DFT results

With r2SCAN ΔSCF, we obtain for an In atom (with a share of the trapped electrons; neighbours O at 2.13, 2.14, 2.16, 2.32 and 2.38 Å; nearest metal In at 2.95 Å; 2.51 Å from the defect) at interstitial H (charge -1; as a hydroxyl; nearest metals In at 2.5 Å, Zn at 2.6 Å, In at 2.6 Å, Ga at 2.8 Å and Zn at 2.8 Å) in amorphous InGaZnO4 (cooled at 3 K/ps) (remark: not checked against measurements; a learned potential made the glass; it may ionize in a larger cell; metals trap two of the electrons, and in HSE06 such forms are almost never as stable as charge +1; without the cell's charged background, about 0.2 eV higher per unit of positive charge) a core-level In 3d binding-energy shift (relative to its element's mean in the defect-free film) of -0.28 eV.